First-principles data

Compound	Space group	Functional	Near-Fermi-level density of states (DOS, window half-width ≈ 0.4 eV) [states/eV per atom]
ordered Sr0.5Ca0.5Ni2Sn	P-6m2, #187	TM	0.649
ordered Mg0.5Zn0.5Ag	Fm-3m, #225	HSE12	0.217